DFT results

| compound | space group | functional | shear modulus [GPa] | Young's modulus [GPa] |
|---|---|---|---|---|
| La3Th intermetallic | Pm-3m, No. 221 | r2SCAN | 16 | 40 |